DFT results

Formula  Symmetry  Case  Theory  Remark  Result
FrLiPo  P4/nmm, no. 129  -  DFT-PBEsol  -  elastic constant C13 10.28 GPa; elastic constant C33 23.51 GPa; elastic constant C44 5.92 GPa; isotropic Poisson ratio (VRH) 0.266; polycrystalline longitudinal sound velocity 2.025 km s⁻¹; isotropic aggregate V_S 1.143 km s⁻¹
Cd5Se2STe2  Imm2, no. 44  -  Stillinger-Weber (force field)  -  incompressibility 50 GPa
Pd2AuSe3  P-3m1, no. 164  Cu-on-Au substitution, 1 in 6  DFT (LDA)  doubtful: it includes the strain energy of another functional's geometry  substitution energy 0.34 eV
BaSr2Ti3O9  P4/mmm, no. 123  N-on-O substitution (site 4 of 4), 11.1% N  DFT-r2SCAN  doubtful: the cell's symmetry or starting geometry may have kept it from a lower structure  mean distance between the dopant and its 2 nearest neighbours 2.076 Å
YNiSiN (100) surface  P4/nmm, no. 129  9.0 Å film  DFT-HSE06  -  electron work function 3.52 eV
NbTeI3  P2/c, no. 13  -  DFT (LDA)  -  calculated energy gap 0.34 eV
InSbTe3  Pnma, no. 62  isolated sheet, 2 layers  BEEF-vdW  -  directionally averaged hole effective mass (harmonic mean) 0.365 m_e
Ba3MnNb2O9  P-3m1, no. 164  neutral missing O atom (next to 2 Nb), 30-atom cell  vdW-DF2  doubtful: the moment doesn't fit the electron count, so bands are partly filled on this k-mesh  net magnetic moment of the simulation cell (spin only) 8.884 Bohr magnetons; maximum spin magnetic moment on a single atom 4.267 Bohr magnetons
HfZr3N4  C2/m  C substituting for N (next to 1 Hf and 5 Zr), 12.5% C  DFT-r2SCAN  -  a-axis length 10.75 Å; b 3.239 Å; c 5.624 Å; mean distance between the dopant and its 6 nearest neighbours 2.272 Å; volume change per atom 1.070 %
Ir3NiB3  R-3, no. 148  neutral missing Ni atom, 28-atom cell  DFT-PBEsol  -  average DOS within approximately ±0.4 eV of the Fermi level 0.391 states/eV per atom
Sc9NbGe6  P1, no. 1  middle pair  DFT-HSE06  doubtful: it includes the strain energy of another functional's geometry  energy change ΔE on forming the pair from isolated defects 0.006 eV
KZrF5 (001) surface  Immm, no. 71  9.1 Å film  DFT-HSE06  -  calculated lowest direct bandgap 8.298 eV
MAX-phase Mo2GaC  -  -  HISS  -  average DOS within approximately ±0.4 eV of the Fermi level 0.413 states/eV per atom
alpha-PbO2-type SnO2  Pbcn, no. 60  Cu-on-Sn substitution, 1 in 16  DFT-PBEsol  -  net magnetic moment of the simulation cell (spin only) 1 Bohr magnetons; maximum spin magnetic moment on a single atom 0.429 Bohr magnetons
CaIrO3 (0001) surface  R-3, no. 148  9.7 Å film  PBEsol+SOC  doubtful  electron work function 4.78 eV
Hf2VAuC  P4/mmm  -  DFT-PBEsol  doubtful: two programs disagree under PBEsol  maximum spin magnetic moment on a single atom 0.891 Bohr magnetons
BaIrRhO6  P312, no. 149  neutral interstitial F, 27-atom cell, from the pure elements  DFT-PBEsol  -  formation enthalpy -1.00 eV
HfRuPtSi2  I-4m2, no. 119  Cu-on-Pt substitution, 1 in 5  DFT-r2SCAN  -  a-axis length 3.915 Å; c 9.934 Å; mean distance between the dopant and its 4 nearest neighbours 2.344 Å; volume change per atom -1.028 %
Cu2HfSSe2  P-1, no. 2  neutral S-on-Se antisite (6-fold site), 24-atom cell  r²SCAN50  -  calculated widest band gap in the vicinity of the Fermi level 3.833 eV; calculated E_gap (HOMO-LUMO) 3.833 eV
MnFe3  P6_3/mmc, no. 194  Cr-on-Fe substitution, 1 in 18  TASK  doubtful  average DOS within approximately ±0.4 eV of the Fermi level 0.817 states/eV per atom; spin polarization near E_F -61.74 %; net magnetic moment of the simulation cell (spin only) 61.92 Bohr magnetons; maximum spin magnetic moment on a single atom 3.281 Bohr magnetons
Tl3SbAs2Te6  C2/m, no. 12  -  DFT (LDA)  -  calculated energy gap 0.16 eV
La2Sc2Sb2P (100) surface  I4/mmm, no. 139  12.0 Å film  DFT-r2SCAN  -  mean nearest-neighbour distance 2.755 Å; distance between the top and bottom atomic planes of the slab 10.37 Å; shortest interatomic distance 2.419 Å
Mg3GaSn4  Pmmm, no. 47  neutral Sn-on-Ga antisite, 32-atom cell, from the pure elements  DFT-HSE06  doubtful: it includes the strain energy of another functional's geometry  formation enthalpy 0.29 eV
Sr3ScCrO6  R-3c  -  DFT-r2SCAN  not the ground state  maximum spin magnetic moment on a single atom 2.500 Bohr magnetons